formula & space group & system & functional & remark & result \\
\hline
Cu & Fm-3m & cleavage fracture on a (111) plane decorated with Al_Cu substitutional defects, aluminum sheet concentration 6.03/nm², equivalent to 1 in every 3 primitive planar cells, neutral supercell, split at an interlayer distance of 2.06 Å & PBEsol on rescaled r2SCAN geometries & not checked against measurements & relaxed work of separation (both faces together) 3.03 J/m² \\
CoAl & Pm-3m & cleavage along the (110) plane, separated between two adjacent mixed Co–Al layers, originally 1.99 Å apart & PBEsol on rescaled r2SCAN geometries & not checked against measurements & relaxed work of separation (both faces together, in the 1×1 cell) 4.80 J/m² \\
HfC & Fm-3m & cleavage along the (111) plane, stepped cut, 6.56 Å × 6.56 Å cell with a cell angle of 60° & r2SCAN+rVV10 on r2SCAN geometries & not checked against measurements; r2SCAN probably overstates the clean faces' magnetism; may depend on the slab's thickness & relaxed work of separation (both faces together, for the lowest structure found in r2SCAN) 7.30 J/m² \\
Ir & Fm-3m & cleavage fracture on a (111) plane decorated with As_Ir substitutional defects, arsenic sheet concentration 3.91/nm², equivalent to 1 in every 4 primitive planar cells, neutral supercell, split at an interlayer distance of 2.22 Å & r2SCAN+rVV10 on r2SCAN geometries & not checked against measurements & relaxed work of separation (both faces together) 4.74 J/m² \\
ZnO & P63mc & cleavage along the (0001) plane, wurtzite-type, stepped fracture surface in a 6.48 Å × 6.48 Å cell with 60° between the cell vectors & r2SCAN+rVV10 on r2SCAN geometries & not checked against measurements; may depend on the slab's thickness & relaxed work of separation (both faces together, for the lowest structure found in r2SCAN) 3.45 J/m² \\
GaAs & F-43m & cleavage along the (111) plane, stepped cut, 8.02 Å × 8.02 Å cell with a cell angle of 60° & HSE06 on r2SCAN geometries & not checked against measurements; may depend on the slab's thickness; may be of another magnetic state & relaxed work of separation (both faces together, for the lowest structure found in r2SCAN) 1.753 J/m² \\